Q: What does DFT-HSE06 give for Mg2HgZnSe4 (I-42m)?
A: The calculated direct band gap is 2.13 eV and the calculated E_gap with SO coupling is 2.00 eV.

Task: estimate the r2SCAN+rVV10 result for a (102) slab of BeSiS3 (I-42d) (remark: perhaps lowered by a distortion).
Answer: γ_surf 0.80 J/m^2